formula & space group & theory & average volume per atom [Å³ per atom] \\
\hline
Li$_6$Nb$_7$O$_{14}$ & P6$_3$/m & SCAN & 9.9 \\
NbMn$_2$Co$_4$Sb$_4$ & P4/mmm & DFT-r2SCAN & 19.3 \\